Within r²SCAN, trigonal Pd2RuW2Si4 [P3m1, no. 156] (on the lattice of W2RuNi2Si4) is found to have a near-Fermi-level density of states (DOS, window half-width ≈ 0.2 eV) of 0.396 states/eV per atom, a shear modulus (VRH average) of 56.26 GPa, a VRH-averaged elastic modulus E of 158.6 GPa, a C11 of 370.1 GPa, a C12 of 252.8 GPa and a C13 of 252.8 GPa.
Within revTPSS, monoclinic SnGe [C2/m, no. 12] (-2.4% biaxial strain in the (010) plane) is found to have a near-Fermi-level density of states (DOS, window half-width ≈ 0.2 eV) of 0.402 states/eV per atom, an energy relative to the unstrained structure of 13.22 meV atom⁻¹ and an avg. in-plane stress (+ = tension) of -4.451 GPa.